Relaxed structures from a DFT study of interstitial H near the interface of ZrO2/SiO2 on Si(001)

They can include metastable forms and reference structures, such as a clean host or a free molecule. Learned potentials proposed many of the starting structures, and made any amorphous part.

A periodic cell (H5O130Si122Zr33, charge +1), relaxed in HSE06:
290
Lattice="10.8885 0 0 0 10.8885 0 1.0815 -0.3679 38.1182" pbc="T T T"
O 2.865 2.717 0.157
O 8.328 8.105 0.219
Si 4.04 3.841 0.313
Si 9.466 9.261 0.305
Si 1.604 1.724 0.442
Si 2.005 7.045 0.411
Si 7.207 6.971 0.526
Si 4.101 9.379 0.453
Si 7.514 1.796 0.606
Si 9.179 3.568 0.649
Si 2.828 0.045 1.646
Si 0.244 8.141 1.581
Si 8.481 0.011 1.744
Si 5.674 2.772 1.686
Si 3.031 5.451 1.743
Si 8.307 5.381 1.828
Si 5.634 8.188 1.771
Si 0.108 2.754 1.877
Si 4.271 1.371 3.008
Si 9.784 6.788 3.029
Si 1.53 9.527 3.031
Si 1.562 4.15 3.096
Si 7.033 9.565 3.077
Si 9.786 1.287 3.217
Si 6.925 4.099 3.187
Si 4.345 6.793 3.154
Si 5.629 0.02 4.412
Si 2.928 2.733 4.404
Si 2.915 8.182 4.41
Si 8.403 8.16 4.398
Si 8.351 2.7 4.461
Si 0.215 5.481 4.466
Si 0.255 10.83 4.523
Si 5.644 5.46 4.563
Si 1.605 1.367 5.815
Si 6.982 1.358 5.806
Si 4.249 4.075 5.83
Si 9.732 4.084 5.799
Si 1.568 6.84 5.807
Si 7.057 6.83 5.832
Si 4.285 9.536 5.789
Si 9.733 9.492 5.824
Si 8.36 -0.007 7.139
Si 2.95 0.011 7.184
Si 0.212 2.722 7.157
Si 5.636 2.723 7.163
Si 8.392 5.443 7.188
Si 2.908 5.467 7.16
Si 0.205 8.153 7.188
Si 5.66 8.185 7.163
Si 4.312 1.373 8.549
Si 9.714 1.357 8.502
Si 1.559 4.11 8.515
Si 6.997 4.077 8.523
Si 4.291 6.805 8.518
Si 1.568 9.523 8.524
Si 7.025 9.542 8.528
Si 9.743 6.802 8.562
Si 5.692 0.019 9.894
Si 11.053 -0.026 9.853
Si 8.345 2.703 9.878
Si 2.951 2.78 9.86
Si 5.645 5.44 9.884
Si 11.097 5.438 9.909
Si 2.948 8.176 9.883
Si 8.365 8.173 9.901
Si 1.557 1.376 11.097
Si 9.682 4.082 11.22
Si 1.582 6.816 11.244
Si 6.985 6.812 11.244
Si 4.352 9.531 11.225
Si 7.023 1.353 11.313
Si 4.313 4.1 11.296
Si 9.702 9.533 11.291
Si 2.965 0.084 12.424
Si 11.056 2.651 12.457
Si 2.962 5.51 12.63
Si 8.338 5.462 12.596
Si 11.104 8.169 12.602
Si 8.325 -0.045 12.722
Si 5.671 2.724 12.68
Si 5.678 8.174 12.658
Si 1.524 4.037 13.735
Si 1.666 9.604 13.765
Si 4.273 1.309 13.957
Si 9.777 1.322 13.954
Si 7.011 4.12 14.044
Si 9.725 6.816 13.961
Si 4.253 6.911 14.076
Si 6.998 9.474 14.18
Si 2.615 2.512 15.092
Si 10.926 5.176 15.091
Si 0.556 0.183 15.179
Si 8.718 2.97 15.212
Si 3.275 8.768 15.236
Si 5.856 5.76 15.337
Si 5.088 10.392 15.256
Si 8.233 7.845 15.497
O 1.561 1.386 15.635
O 9.833 4.082 15.705
O 7.055 6.763 15.802
H 0.817 5.794 16.186
O 3.033 3.324 16.442
O 8.156 2.213 16.554
O 11.196 10.246 16.583
H 5.361 -0.071 16.659
O 2.486 8.648 16.709
O 5.137 5.379 16.755
O 8.892 8.098 16.999
Si 1.282 9.362 17.544
Si 2.576 3.394 17.984
O 6.464 3.532 18.005
Si 7.862 2.723 18.052
O 1.061 4.001 18.133
O 10.029 5.936 18.052
Si 5.306 4.644 18.165
Si 9.783 7.526 18.233
O 11.218 8.265 18.26
O 9.216 3.494 18.545
O 2.645 1.919 18.621
O 3.815 4.214 18.67
Si 10.493 4.512 18.678
O 1.962 10.264 18.71
O 7.507 1.5 19.026
O 5.918 5.582 19.348
Si 2.047 0.756 19.539
O 9.028 7.764 19.691
O 11.435 1.243 19.951
O 6.647 10.101 20.048
Si 7.531 0.562 20.318
O 10.696 4.743 20.265
O 9.11 0.243 20.571
O 2.924 0.573 20.89
Si 6.346 5.197 20.857
Si 10.391 1.022 21.133
O 7.791 4.562 21.176
Si 9.176 7.995 21.286
Zr 5.953 8.8 21.329
O 5.254 4.157 21.494
O 6.31 6.648 21.595
O 7.039 1.229 21.704
O 3.205 5.763 21.723
O 10.312 8.971 21.725
Zr 9.7 4.464 21.864
O 10.027 2.405 21.966
O 4.113 8.233 21.968
O 7.809 8.55 22.083
O 2.809 3.139 22.182
Si 3.84 4.358 22.203
O 9.307 6.593 22.155
O 1.515 7.705 22.23
O 11.078 0.293 22.417
Si 2.978 7.187 22.439
O 5.384 10.259 22.652
Zr 3.118 1.031 22.788
O 11.267 4.805 23.222
Zr 0.678 9.239 23.215
Zr 7.551 6.632 23.398
O 2.587 9.967 23.375
Zr 6.565 0.853 23.589
O 4.859 1.925 23.666
O 1.608 1.816 23.827
O 3.828 4.562 23.868
Zr 10.429 1.544 24.039
O 8.842 4.862 24.029
O 6.466 5.026 24.005
O 8.403 1.973 24.098
O 3.295 7.181 24.11
Zr 1.824 3.821 24.23
O 5.827 7.583 24.15
Zr 4.425 9.193 24.21
Zr 10.411 6.023 24.806
O 11.427 7.841 24.775
O 8.665 7.415 24.907
O 10.633 10.634 24.859
Zr 4.917 5.89 25.015
O 6.235 10.154 24.985
Zr 7.508 3.594 25.139
O 3.717 0.315 25.219
O 10.996 3.073 25.348
O 1.364 5.482 25.538
O 6.561 1.693 25.623
Zr 4.521 2.181 25.817
O 2.718 3.045 25.982
O 5.592 4.048 26.1
Zr 2.108 7.318 26.13
O 3.688 8.751 26.115
O 6.507 6.48 26.545
O 3.742 6.054 26.618
O 9.824 6.055 26.718
O 8.619 9.78 26.681
Zr 6.797 -0.216 26.858
Zr 8.427 7.64 26.927
Zr 10.549 10.468 26.933
O 1.495 0.804 27.018
O 7.989 3.825 27.027
H 6.016 7.217 26.963
O 1.285 9.145 27.013
Zr 3.04 10.456 27.036
O 9.949 1.496 27.178
Zr 0.953 2.751 27.258
O 4.732 0.884 27.471
O 6.44 8.845 27.693
Zr 6.485 4.851 28.097
O 1.887 6.88 28.181
O 10.002 7.973 28.172
O 7.272 1.165 28.295
O 10.4 3.952 28.326
O 2.267 3.784 28.442
Zr 8.906 2.515 28.556
Zr 3.353 5.496 28.643
O 8.044 6.205 28.636
O 4.918 3.669 28.669
Zr 9.977 5.885 28.921
O 5.222 6.415 28.966
O 2.839 9.664 29.017
O 10.656 10.354 29.03
Zr 0.875 8.542 29.149
Zr 5.611 1.832 29.393
O 0.9 1.911 29.535
O 7.325 3.499 29.562
Zr 5.779 8.367 29.593
O 5.42 10.522 29.851
O 3.718 1.501 30.029
O 11.075 6.984 30.267
O 9.252 1.877 30.428
Zr 2.361 2.991 30.359
O 2.87 5.139 30.511
O 7.404 8.242 30.552
Zr 3.584 10.369 30.706
Zr 10.91 0.507 30.765
O 9.584 4.663 30.923
O 0.988 9.393 31.049
O 4.441 8.507 31.088
O 5.876 2.489 31.422
Zr 7.949 3.264 31.601
O 1.962 0.886 31.784
O 1.09 3.707 31.854
Si 7.742 8.431 32.126
O 3.561 3.428 32.195
Si 10.614 4.524 32.155
O 7.086 4.949 32.261
O 9.898 0.102 32.449
O 9.21 7.886 32.36
Zr 11.2 7.916 32.355
O 2.45 7.238 32.457
O 7.486 9.974 32.502
Si 4.852 2.616 32.693
Zr 2.557 5.209 32.661
O 7.856 1.726 32.808
O 11.265 5.853 32.781
O 6.553 7.605 32.943
O 3.208 9.867 32.887
Si 8.434 0.26 33.121
O 4.256 1.144 33.052
Si 2.75 0.506 33.18
O 4.767 5.979 33.162
Zr 4.089 7.989 33.206
O 9.8 3.627 33.268
Si 6.412 5.961 33.296
O 5.443 3.318 34.035
O 11.191 8.739 34.142
O 1.925 0.804 34.494
O 2.451 5.238 34.604
O 8.286 0.086 34.736
O 7.219 5.847 34.699
Si 10.011 3.455 34.937
O 3.426 7.631 35.028
O 11.533 2.901 35.275
O 8.814 2.517 35.429
O 9.268 7.473 35.436
O 3.501 2.535 35.51
O 9.653 4.924 35.488
Si 1.971 1.959 35.648
Si 5.127 2.794 35.572
Si 10.753 8.153 35.582
O 6.224 1.577 35.688
Si 8.502 6.068 35.687
Si 2.445 6.469 35.658
Si 7.835 1.259 35.759
O 11.829 6.996 35.909
O 5.447 3.786 36.82
O 10.812 9.22 36.822
O 1.885 1.257 37.098
O 2.862 5.897 37.11
O 7.872 6.002 37.174
O 8.172 0.81 37.255
H 10.722 3.608 37.424
H 5.827 9.582 37.356
O 4.099 7.88 38.089

A periodic cell (H5O130Si122Zr33, charge +1), relaxed in HSE06:
290
Lattice="10.8885 0 0 0 10.8885 0 1.0815 -0.3679 38.1182" pbc="T T T"
O 2.859 2.721 0.16
O 8.322 8.107 0.217
Si 4.032 3.847 0.318
Si 9.458 9.266 0.304
Si 1.595 1.732 0.444
Si 1.992 7.047 0.42
Si 7.196 6.979 0.524
Si 4.091 9.378 0.452
Si 7.505 1.798 0.6
Si 9.171 3.571 0.648
Si 2.82 0.047 1.643
Si 0.235 8.146 1.584
Si 8.473 0.015 1.742
Si 5.668 2.774 1.685
Si 3.023 5.454 1.748
Si 8.298 5.385 1.823
Si 5.627 8.193 1.774
Si 0.1 2.758 1.879
Si 4.265 1.371 3.005
Si 9.776 6.788 3.027
Si 1.525 9.53 3.031
Si 1.556 4.151 3.099
Si 7.028 9.568 3.077
Si 9.78 1.288 3.217
Si 6.921 4.1 3.185
Si 4.34 6.795 3.155
Si 5.624 0.022 4.41
Si 2.924 2.732 4.403
Si 2.91 8.183 4.41
Si 8.398 8.161 4.397
Si 8.347 2.702 4.46
Si 0.209 5.484 4.466
Si 0.25 10.832 4.522
Si 5.64 5.46 4.563
Si 1.603 1.366 5.814
Si 6.979 1.358 5.804
Si 4.247 4.073 5.829
Si 9.73 4.084 5.798
Si 1.565 6.84 5.805
Si 7.054 6.829 5.831
Si 4.282 9.536 5.788
Si 9.731 9.491 5.822
Si 8.358 -0.008 7.136
Si 2.949 0.01 7.183
Si 0.211 2.722 7.155
Si 5.635 2.722 7.162
Si 8.391 5.442 7.186
Si 2.906 5.465 7.157
Si 0.203 8.152 7.187
Si 5.659 8.184 7.161
Si 4.313 1.37 8.548
Si 9.714 1.353 8.498
Si 1.56 4.108 8.513
Si 6.998 4.074 8.521
Si 4.292 6.801 8.514
Si 1.569 9.52 8.523
Si 7.026 9.54 8.526
Si 9.744 6.799 8.56
Si 11.055 -0.029 9.849
Si 5.693 0.015 9.893
Si 8.347 2.699 9.874
Si 2.953 2.777 9.857
Si 5.646 5.438 9.881
Si 11.099 5.435 9.907
Si 2.95 8.172 9.88
Si 8.367 8.17 9.897
Si 1.561 1.371 11.093
Si 9.687 4.075 11.217
Si 1.586 6.811 11.242
Si 6.987 6.808 11.239
Si 4.355 9.523 11.224
Si 7.027 1.349 11.309
Si 4.316 4.097 11.292
Si 9.706 9.529 11.287
Si 2.967 0.077 12.421
Si 11.063 2.645 12.455
Si 2.968 5.506 12.629
Si 8.341 5.457 12.588
Si 11.109 8.165 12.598
Si 8.331 -0.049 12.717
Si 5.676 2.72 12.675
Si 5.683 8.167 12.657
Si 1.533 4.03 13.733
Si 1.672 9.596 13.765
Si 4.28 1.301 13.948
Si 9.787 1.313 13.95
Si 7.017 4.115 14.037
Si 9.73 6.807 13.951
Si 4.261 6.902 14.079
Si 7.007 9.467 14.175
Si 2.626 2.502 15.087
Si 10.933 5.17 15.083
Si 0.564 0.175 15.181
Si 8.726 2.964 15.199
Si 3.288 8.763 15.233
Si 5.098 10.388 15.249
Si 5.866 5.749 15.34
Si 8.242 7.835 15.488
O 1.568 1.381 15.629
O 9.839 4.077 15.696
O 7.063 6.757 15.8
H 0.822 5.793 16.177
O 3.054 3.301 16.441
O 8.162 2.204 16.537
O 11.214 10.244 16.591
H 5.369 -0.073 16.653
O 2.508 8.65 16.709
O 5.159 5.358 16.761
O 8.913 8.084 16.985
Si 1.3 9.355 17.547
Si 7.877 2.702 18.04
Si 2.587 3.373 17.98
O 6.47 3.497 18.013
O 10.046 5.919 18.044
O 1.073 3.982 18.113
Si 5.318 4.616 18.169
Si 9.803 7.51 18.217
O 11.24 8.246 18.247
O 9.227 3.479 18.53
O 2.644 1.901 18.626
O 3.825 4.192 18.668
Si 10.506 4.492 18.664
O 1.975 10.246 18.725
O 7.547 1.463 19.003
O 5.928 5.546 19.357
Si 2.055 0.74 19.552
O 9.049 7.751 19.671
O 11.443 1.216 19.973
O 6.667 10.081 20.039
Si 7.552 0.541 20.305
O 10.718 4.709 20.252
O 9.123 0.212 20.587
O 2.931 0.574 20.907
Si 6.368 5.169 20.864
Si 10.401 0.993 21.155
O 7.818 4.541 21.171
Si 9.222 7.974 21.265
Zr 5.994 8.78 21.328
O 5.288 4.132 21.524
O 6.344 6.633 21.584
O 7.051 1.229 21.678
O 10.38 8.931 21.69
O 3.272 5.746 21.782
Zr 9.726 4.434 21.853
O 10.042 2.38 21.98
O 4.156 8.227 22.009
O 9.349 6.567 22.125
O 7.857 8.535 22.062
O 2.85 3.141 22.252
Si 3.904 4.348 22.288
O 1.562 7.666 22.273
O 11.072 0.262 22.447
Si 3.031 7.168 22.487
O 5.415 10.257 22.631
Zr 3.133 1.022 22.807
O 11.299 4.768 23.218
Zr 0.703 9.212 23.219
Zr 7.591 6.608 23.373
O 2.603 9.952 23.382
Zr 6.587 0.861 23.561
O 4.887 1.921 23.665
O 1.613 1.789 23.839
O 3.875 4.556 23.948
O 8.873 4.859 24.017
O 6.488 5.005 23.957
Zr 10.438 1.519 24.072
O 8.414 1.984 24.095
O 3.365 7.188 24.152
O 5.906 7.597 24.153
Zr 4.463 9.191 24.188
Zr 1.857 3.801 24.252
Zr 10.474 6.016 24.758
O 8.768 7.42 24.832
O 11.485 7.833 24.787
O 10.58 10.594 24.885
O 6.26 10.164 24.956
Zr 7.549 3.622 25.14
Zr 5.044 5.919 25.097
O 3.739 0.307 25.209
O 11.009 3.047 25.371
O 1.409 5.474 25.526
O 6.597 1.678 25.632
Zr 4.533 2.219 25.802
O 2.717 3.005 26.012
O 5.62 4.015 26.074
Zr 2.161 7.299 26.14
O 3.769 8.742 26.142
O 6.703 6.338 26.487
O 3.787 6.028 26.644
O 9.845 5.987 26.664
Zr 6.802 -0.084 26.805
Zr 8.43 7.475 26.833
O 8.503 9.687 26.799
O 1.459 0.764 27.018
O 8.006 3.771 27.041
H 5.279 8.615 27.024
O 1.324 9.136 27.001
Zr 10.49 10.38 26.954
Zr 3.04 10.479 27.026
O 9.899 1.421 27.186
Zr 0.953 2.71 27.286
O 4.73 0.948 27.463
O 5.97 9 27.607
Zr 6.533 4.937 28.043
O 10.073 7.927 28.105
O 1.924 6.863 28.181
O 7.252 1.164 28.338
O 10.411 3.926 28.328
O 2.259 3.774 28.456
Zr 8.9 2.506 28.561
O 4.93 3.74 28.643
O 8.112 6.184 28.647
Zr 3.402 5.465 28.656
Zr 10.041 5.877 28.909
O 5.233 6.459 28.996
O 2.871 9.678 29.009
O 10.652 10.321 29.035
Zr 0.906 8.526 29.134
Zr 5.597 1.904 29.392
O 0.895 1.891 29.525
O 7.32 3.49 29.567
Zr 5.67 8.393 29.65
O 5.387 10.562 29.919
O 3.701 1.55 30.026
O 11.108 6.982 30.265
O 9.26 1.874 30.437
Zr 2.327 3.005 30.378
O 2.859 5.143 30.52
O 7.368 8.306 30.488
Zr 3.552 10.425 30.716
Zr 10.894 0.5 30.761
O 9.583 4.675 30.919
O 1.014 9.401 31.041
O 4.381 8.515 31.114
O 5.855 2.525 31.429
Zr 7.936 3.281 31.589
O 1.949 0.912 31.791
O 1.07 3.723 31.874
Si 7.733 8.459 32.068
O 3.537 3.445 32.215
Si 10.593 4.544 32.166
O 7.076 4.964 32.258
O 9.205 7.915 32.281
Zr 11.194 7.939 32.344
O 9.894 0.101 32.453
O 2.43 7.257 32.483
O 7.479 9.993 32.478
Si 4.835 2.641 32.702
Zr 2.536 5.225 32.667
O 7.848 1.739 32.795
O 11.245 5.875 32.787
O 6.559 7.621 32.889
O 3.19 9.892 32.907
Si 8.423 0.273 33.111
O 4.241 1.166 33.057
Si 2.734 0.531 33.193
O 4.759 6.015 33.169
Zr 4.057 8.011 33.241
O 9.779 3.651 33.277
Si 6.406 5.99 33.279
O 5.43 3.338 34.044
O 11.168 8.748 34.138
O 1.903 0.831 34.501
O 2.438 5.248 34.611
O 8.263 0.098 34.725
O 7.199 5.885 34.69
Si 9.99 3.474 34.943
O 3.399 7.644 35.056
O 11.514 2.925 35.284
O 8.798 2.526 35.431
O 9.246 7.493 35.432
O 3.486 2.555 35.518
O 9.625 4.939 35.497
Si 5.113 2.81 35.578
Si 10.734 8.163 35.58
O 6.207 1.59 35.692
Si 1.953 1.984 35.656
Si 8.478 6.089 35.686
Si 2.419 6.473 35.671
Si 7.819 1.268 35.755
O 11.802 6.999 35.909
O 5.437 3.799 36.827
O 10.802 9.229 36.821
O 1.871 1.276 37.103
O 2.832 5.897 37.122
O 8.16 0.813 37.25
O 7.846 6.023 37.172
H 10.717 3.613 37.425
H 5.816 9.576 37.353
O 4.092 7.874 38.092

A periodic cell (H5O130Si122Zr33, charge -1), relaxed in HSE06:
290
Lattice="10.8885 0 0 0 10.8885 0 1.0815 -0.3679 38.1182" pbc="T T T"
O 3.021 8.234 -0.004
O 2.864 2.704 0.21
Si 4.044 3.827 0.31
O 8.32 8.085 0.271
Si 9.463 9.237 0.291
Si 1.601 1.706 0.443
Si 2.002 7.024 0.39
Si 7.199 6.944 0.533
Si 4.105 9.363 0.46
Si 7.514 1.764 0.56
Si 9.179 3.548 0.642
Si 0.246 8.12 1.57
Si 2.828 0.029 1.651
Si 8.481 -0.005 1.731
Si 5.684 2.747 1.67
Si 3.029 5.437 1.737
Si 8.306 5.354 1.833
Si 5.633 8.169 1.782
Si 0.102 2.733 1.881
Si 4.278 1.355 3.003
Si 9.787 6.769 3.024
Si 1.528 9.505 3.029
Si 1.563 4.134 3.092
Si 7.037 9.552 3.074
Si 9.779 1.267 3.217
Si 6.925 4.07 3.186
Si 4.337 6.775 3.156
Si 5.632 0.005 4.411
Si 2.931 2.717 4.399
Si 8.406 8.143 4.394
Si 2.912 8.165 4.415
Si 8.35 2.68 4.467
Si 0.217 5.464 4.465
Si 0.253 10.811 4.52
Si 5.643 5.438 4.559
Si 6.981 1.339 5.812
Si 1.606 1.35 5.811
Si 4.249 4.058 5.832
Si 9.735 4.068 5.801
Si 1.567 6.822 5.811
Si 7.058 6.812 5.827
Si 4.286 9.52 5.79
Si 9.734 9.474 5.825
Si 8.362 -0.026 7.143
Si 2.952 -0.002 7.185
Si 0.216 2.706 7.158
Si 5.637 2.708 7.168
Si 8.394 5.428 7.188
Si 2.909 5.45 7.164
Si 0.205 8.136 7.193
Si 5.663 8.168 7.163
Si 9.717 1.341 8.504
Si 1.561 4.094 8.522
Si 7 4.062 8.526
Si 4.295 6.789 8.52
Si 1.571 9.509 8.526
Si 7.027 9.524 8.534
Si 4.312 1.36 8.554
Si 9.743 6.786 8.567
Si 5.694 0.006 9.898
Si 11.058 -0.04 9.857
Si 8.35 2.688 9.881
Si 2.953 2.766 9.87
Si 5.649 5.427 9.888
Si 11.098 5.422 9.916
Si 2.953 8.163 9.885
Si 8.367 8.156 9.909
Si 1.558 1.361 11.107
Si 9.684 4.065 11.231
Si 1.587 6.804 11.246
Si 4.353 9.519 11.23
Si 7.027 1.342 11.317
Si 4.317 4.09 11.303
Si 6.987 6.795 11.254
Si 9.708 9.519 11.296
Si 2.965 0.069 12.435
Si 11.06 2.636 12.472
Si 8.336 5.441 12.61
Si 2.969 5.505 12.637
Si 11.112 8.156 12.608
Si 8.332 -0.056 12.725
Si 5.679 2.716 12.688
Si 5.681 8.166 12.661
Si 1.534 4.028 13.74
Si 1.668 9.59 13.781
Si 4.279 1.3 13.959
Si 9.779 1.306 13.969
Si 9.731 6.8 13.959
Si 7.01 4.105 14.07
Si 4.257 6.912 14.084
Si 7.008 9.46 14.181
Si 2.629 2.51 15.104
Si 10.934 5.165 15.096
Si 0.56 0.17 15.199
Si 8.718 2.945 15.241
Si 3.285 8.772 15.259
Si 5.104 10.389 15.258
Si 5.852 5.759 15.352
Si 8.251 7.834 15.501
O 1.565 1.382 15.608
O 9.839 4.067 15.683
O 7.069 6.754 15.786
H 0.833 5.79 16.177
O 3.045 3.305 16.45
O 8.18 2.183 16.578
O 11.224 10.256 16.607
H 5.384 -0.067 16.655
O 2.515 8.682 16.729
O 5.105 5.418 16.752
O 8.928 8.099 16.975
Si 1.31 9.384 17.594
O 6.485 3.584 17.898
Si 2.584 3.384 18.005
O 10.052 5.938 18.011
Si 7.86 2.745 18.07
O 1.07 4.002 18.103
Si 5.315 4.666 18.165
Si 9.805 7.524 18.235
O 11.246 8.258 18.246
O 9.229 3.51 18.518
O 2.645 1.913 18.635
O 3.83 4.211 18.656
Si 10.509 4.524 18.685
O 1.982 10.282 18.752
O 7.433 1.576 19.069
O 5.939 5.594 19.324
Si 2.071 0.773 19.618
O 9.037 7.775 19.658
O 11.451 1.251 19.985
O 6.62 10.148 20.052
O 10.729 4.772 20.248
Si 7.514 0.597 20.349
O 9.109 0.292 20.485
Si 6.379 5.26 20.854
O 2.95 0.623 20.951
Si 10.363 1.05 21.141
O 7.826 4.61 21.111
Si 9.221 8.042 21.261
Zr 5.96 8.882 21.408
O 5.288 4.229 21.492
O 6.368 6.735 21.532
O 10.407 8.994 21.599
O 3.244 5.808 21.728
O 7.079 1.228 21.754
O 4.112 8.274 21.816
O 10.007 2.448 21.936
Zr 9.721 4.492 21.873
O 9.353 6.639 22.12
O 7.878 8.625 22.061
O 1.547 7.735 22.233
O 2.89 3.199 22.256
Si 3.909 4.438 22.276
O 10.973 0.309 22.444
Si 3.025 7.246 22.422
O 5.313 10.358 22.69
Zr 3.224 1.095 22.885
O 11.286 4.782 23.197
Zr 0.7 9.281 23.187
Zr 7.587 6.712 23.374
O 2.593 10.011 23.398
Zr 6.547 0.904 23.667
O 4.923 2.025 23.677
O 1.61 1.831 23.79
O 3.861 4.699 23.913
O 6.468 5.124 23.884
O 8.856 4.9 23.965
Zr 10.443 1.582 24.081
O 8.407 2.033 24.1
O 3.363 7.294 24.087
O 5.878 7.699 24.084
Zr 1.895 3.841 24.24
Zr 4.417 9.286 24.285
O 11.445 7.889 24.738
Zr 10.434 6.056 24.752
O 10.654 -0.233 24.858
O 8.719 7.46 24.854
O 6.254 10.167 24.999
Zr 7.506 3.664 25.058
Zr 5.033 6.018 25.075
O 3.77 0.381 25.243
O 11.052 3.103 25.361
O 1.405 5.53 25.448
O 6.564 1.711 25.673
O 2.76 3.054 25.98
O 5.624 4.112 25.951
Zr 4.628 2.279 26.148
Zr 2.084 7.342 26.098
O 3.681 8.774 26.14
O 6.7 6.291 26.432
O 9.854 6.049 26.639
O 8.605 9.726 26.637
O 3.737 6.119 26.652
O 8.048 3.716 26.946
Zr 8.319 7.556 26.892
Zr 10.501 10.432 26.911
Zr 6.78 10.588 26.908
O 1.502 0.813 26.993
O 1.28 9.137 27.028
O 9.975 1.475 27.135
Zr 3.028 10.469 27.051
Zr 1.013 2.758 27.264
O 4.812 0.652 27.532
O 6.466 8.767 27.746
Zr 6.533 4.806 27.92
O 5.113 3.165 28.133
O 1.55 6.731 28.056
O 9.955 7.979 28.168
O 7.387 1.043 28.31
O 10.441 3.932 28.294
O 2.348 3.831 28.447
Zr 8.928 2.492 28.502
O 8.125 6.075 28.573
Zr 3.274 5.725 28.661
Zr 10.082 5.902 28.799
O 5.319 6.086 29.013
O 10.63 10.364 29.014
H 3.596 7.651 29.058
Zr 0.834 8.555 29.13
O 2.708 9.869 29.075
Zr 5.708 1.691 29.391
O 0.945 1.918 29.507
O 7.305 3.421 29.528
Zr 5.61 8.128 29.488
O 5.431 10.495 29.866
O 3.777 1.554 30.063
Zr 2.395 3.012 30.331
O 11.08 6.986 30.279
O 9.285 1.882 30.406
O 2.913 5.144 30.533
O 7.217 8.065 30.555
Zr 10.917 0.52 30.734
Zr 3.633 10.402 30.711
O 9.568 4.628 30.944
O 0.897 9.388 31.055
O 4.48 8.548 31.166
O 5.867 2.523 31.422
Zr 7.934 3.28 31.529
O 1.959 0.891 31.788
O 1.097 3.718 31.831
Si 7.661 8.405 32.06
O 3.54 3.428 32.237
Si 10.61 4.505 32.153
O 7.096 4.955 32.291
O 9.151 7.9 32.308
Zr 11.134 7.902 32.3
O 9.896 0.107 32.434
O 7.469 9.977 32.392
O 2.424 7.244 32.458
Zr 2.536 5.218 32.632
Si 4.845 2.621 32.682
O 7.855 1.735 32.769
O 11.241 5.842 32.789
O 3.183 9.871 32.931
Si 8.412 0.254 33.044
O 6.544 7.621 33.022
O 4.254 1.149 33.07
Si 2.74 0.511 33.175
O 4.756 5.978 33.166
Zr 4.074 8 33.169
O 9.848 3.603 33.302
Si 6.398 5.967 33.305
O 5.44 3.307 34.046
O 11.15 8.703 34.137
O 1.922 0.821 34.501
O 2.437 5.223 34.605
O 8.232 0.062 34.673
O 7.187 5.818 34.733
Si 10.018 3.435 34.941
O 3.417 7.634 35.047
O 11.536 2.901 35.343
O 8.839 2.47 35.445
O 9.625 4.883 35.537
O 9.252 7.436 35.477
O 3.508 2.525 35.566
Si 5.131 2.784 35.564
Si 2.445 6.465 35.632
Si 10.743 8.116 35.564
Si 7.835 1.224 35.716
O 6.228 1.571 35.715
Si 1.975 1.956 35.655
Si 8.477 6.033 35.694
O 11.826 6.981 35.946
O 5.449 3.769 36.834
O 10.788 9.192 36.822
O 1.891 1.237 37.113
O 2.864 5.882 37.102
O 8.177 0.758 37.226
O 7.854 5.979 37.199
H 10.754 3.622 37.444
H 5.837 9.569 37.372
